DFT results

At the r²SCAN+rVV10 shifted to the HSE06 gap level, C₃H₃BrN₂ (P2₁/c) shows an index of refraction at 589 nm approximately perpendicular to the bc-plane of 1.60, a n_b(589 nm) of 1.84 and a n(589 nm) at 7° from c of 1.87.
According to r²SCAN+U, Rb₂Mn₃O₄ (rubidium manganese oxide) (C2/c) has a mean atoms-in-molecules (AIM) basin volume for Rb of 24.1 Å³, a mean atoms-in-molecules (AIM) basin volume for Mn of 12.2 Å³ and a mean atoms-in-molecules (AIM) basin volume for O of 16.0 Å³.
According to r²SCAN+rVV10, AgMgBr₃ (silver magnesium bromide) (P3̄1m) has a mean atoms-in-molecules (AIM) basin volume for Ag of 21.9 Å³, a mean atoms-in-molecules (AIM) basin volume for Mg of 6.0 Å³ and a mean atoms-in-molecules (AIM) basin volume for Br of 34.6 Å³.
According to r²SCAN+rVV10, Br8 K1 Sb1 Sr2 (P2/m) has a m_e* along [101] of 0.35 m_e and a m_e* at 2° from [101̄] of 3.8 m_e.
According to r2SCAN, Br1 O4 Rb1 (Pnma) has a theoretical smallest direct gap of 4.34 eV.
According to r2SCAN, the Li-V-Ru compound LiV₄Ru₅ (P4/mmm) has a V 3d PDOS at E_F (states/eV/V atom) of 1.00 and a Ru 4d PDOS at E_F (states/eV/Ru atom) of 0.37.
According to r2SCAN, Sr2IrAl2 (R-3m) has a strontium site moment of 0.04 μB and an iridium site moment of 0.11 μB.
At the r2SCAN level, CuScSnSe₃ (copper scandium tin selenide) (C2/m) shows a mean atoms-in-molecules (AIM) basin volume for Cu of 15.1 Å³, a mean atoms-in-molecules (AIM) basin volume for Sc of 10.9 Å³, a mean atoms-in-molecules (AIM) basin volume for Sn of 22.4 Å³ and a mean atoms-in-molecules (AIM) basin volume for Se of 28.8 Å³.
At the r2SCAN level, Fe₂Ge₃ (iron germanide) (R3̄c) shows a R(450 nm) of 54 %, a R(550 nm) of 53 %, a R(633 nm) of 53 % and a R(650 nm) of 52 %.
According to r2SCAN, TiNi2Zn (Fm-3m) has a d_NN(Ni–Zn) of 2.52 angstrom and a d_NN(Ti–Ni) of 2.52 angstrom.
At the r²SCAN+rVV10 level, K₂Na₃GaBr₆ (potassium sodium gallium bromide) (C2/m) shows a magnitude of the Ga quadrupole coupling constant of 1.98 MHz and a frequency of the uppermost Ga NQR line of 0.988 MHz.
At the r2SCAN level, the Y-Sc-Ga compound YScGa₃ (Cmcm) shows a G-modulus of 59.2 GPa, a Young's modulus E of 143 GPa, a Poisson's ratio σ of 0.21, a density of 5.54 g cm⁻³, a bulk modulus B of 80.0 GPa and a universal anisotropy index (5G_V/G_R + K_V/K_R − 6) of 0.22.